Computed values

orthorhombic calcium titanate(0 0 1) surface, t_film = 5.3 Å | r2SCAN | average nearest-neighbor distance ⟨dNN⟩: 1.939 Å | film thickness t from the outermost nuclear positions: 4.512 Å | shortest interatomic contact: 1.773 Å
Fe5Al2 [R-3m], (10-11) surface, 10.2 Å film | r2SCAN | magnetic moment: 1.7 Bohr magnetons per atom
RhBiS [P2_13, #198] | WC (remark: doubtful: it includes the strain energy of another functional's geometry) | ΔHf: -0.5 eV per atom
SrNiCu2Ga4 [R-3m] | r2SCAN+rVV10 | N(E) within ~0.4 eV of EF: 0.338 states/eV per atom
BaAu [Pnma], (100) surface, 16.5 Å film | PBEsol | γ_surf: 0.6 J/m²
La6NSe3S2(0 1 0) surface [C2/m, #12], t_film = 12.3 Å | r2SCAN+D4+SOC | vacuum work function: 2.5 eV
Bi2Sb2Se3Te3 [C2/m, #12], neutral bismuth-on-selenium antisite defect (6-fold site), 30-atom supercell, elemental reference states | rMS-RPBEl (remark: doubtful: it includes the strain energy of another functional's geometry) | formation energy: 1.5 eV
NbWSi3C5 [P3m1, #156] | BLYP | N(E) within ~0.4 eV of EF: 0.306 states/eV per atom
Y8PtP3Te4 [R-3m] | PET-OMAD-S (machine-learned potential) | G_VRH: 40.97 GPa | VRH Young's modulus: 103.5 GPa | second-order elastic constant C11: 124.8 GPa | second-order elastic constant C12: 37.91 GPa | second-order elastic constant C13: 54.42 GPa | second-order elastic constant C33: 113.8 GPa
anatase titanium dioxide(1 1 0) surface [I4_1/amd, #141], t_film = 6.7 Å | WC | conduction band minimum below the vacuum level: 4.3 eV; vs lab value: TiO2 (anatase, I41/amd): electron affinity 3.9 eV
Pt5Se6Te4 [P-1, #2], phosphorus substitutional on selenium (site 2 of 3), 1 of 12 replaced | r2SCAN+rVV10 | N(E) within ~0.4 eV of EF: 0.294 states/eV per atom
bismuth(III) sulfide [P-1, #2], neutral missing sulfur atom (2-fold site), 30-atom supercell | HSE06 (remark: doubtful) | calculated maximum gap around the Fermi energy: 0.686 eV; vs lab value: undoped Bi2S3 (orthorhombic, Pnma): band gap 1.25 eV
WMo5Ir4Pt2 [Pmm2, #25], neutral missing molybdenum atom (site 1 of 5), 48-atom supercell, elemental reference states | PBEsol | formation energy: 2.8 eV
YWN3(1 0 0) surface [Ama2, #40], t_film = 5.6 Å | PBEsol | E_vac − E_VBM: 4.3 eV
Ga7AlP8 [Pm], neutral P vacancy (site 3 of 6), 32-atom cell, from the pure elements | r2SCAN+D3(BJ) | formation energy: 4.1 eV
MgZr2Pt(1 1 0) surface [P4mm, #99], t_film = 4.7 Å | EAM (force field) | γ_surf: 1.4 J/m²
ScPd7Ga2 [I4/mmm, #139], lithium substitutional on palladium (4-fold site), with 7.14% lithium | r2SCAN | N(E) within ~0.4 eV of EF: 0.254 states/eV per atom
In6NP5 [Pmm2, #25], germanium substitutional on indium (site 4 of 4), 1 of 12 replaced | N12 (remark: doubtful: it includes the strain energy of another functional's geometry) | energy of substitution: 0.6 eV
Sb4SeTe5 [Cm], neutral Te vacancy (site 1 of 5), 30-atom cell, from the pure elements | rVV10 | formation energy: 1.4 eV
ZrNbAlC [P-6m2] | SOGGA (remark: doubtful: it includes the strain energy of another functional's geometry) | ΔHf: -0.6 eV per atom
HfZrS2Se2 [P2_1/m, #11], 2D sheet, 1-layer | HISS | calculated band-gap energy: 1.8 eV
Ba3As2Bi [P-62m, #189] | revTPSS (remark: doubtful: it includes the strain energy of another functional's geometry) | ΔHf: -1.0 eV per atom
Ti7V3Si6 [P-62m, #189], molybdenum substitutional on vanadium, 1 of 6 replaced | r2SCAN (remark: doubtful) | net magnetic moment of the simulation cell (spin only): 3.687 μB
Ni6CoCu2In6 [R-3, #148] | LDA (remark: doubtful: it includes the strain energy of another functional's geometry) | ΔHf: 0.0 eV per atom
Hf3Ta2S2Se8 [Cm], neutral Hf vacancy (site 3 of 3), 30-atom cell | rev-vdW-DF2 | N(E) within ~0.4 eV of EF: 0.257 states/eV per atom
α-Sr2VO4 [I4/mmm], (001) surface, 6.3 Å film | PBEsol | γ_surf: 0.7 J/m²
MgMnZn4Se6 [P-6, #174] | PBEsol (remark: doubtful: the cell and its end members may not have kept one structure) | mixing enthalpy with respect to P-62m MgMn5Se6 and P-62m MgZn5Se6: -2.780 meV atom⁻¹
MnAu3 [I4/mmm, #139] | HSE06 | magnetic moment: 1.1 Bohr magnetons per atom
Pd5InSb [P4/mmm, #123], zinc substitutional on palladium (12-fold site), 1 of 20 replaced | HSE06 (remark: doubtful: it includes the strain energy of another functional's geometry) | energy of substitution: 0.7 eV
Ti3S [Cmcm] | r2SCAN | ΔHf: -0.9 eV per atom
MgZn3SeTe3 [R3m, #160], neutral selenium-on-tellurium antisite defect (site 3 of 3), 32-atom supercell, elemental reference states | OFR2 (remark: doubtful: it includes the strain energy of another functional's geometry) | formation energy: -0.3 eV
In6TaVO8 [Pmm2, #25] | SCAN (remark: doubtful: it includes the strain energy of another functional's geometry) | mixing enthalpy with respect to Imm2 In3VO4 and Imm2 In3TaO4: 1.740 meV atom⁻¹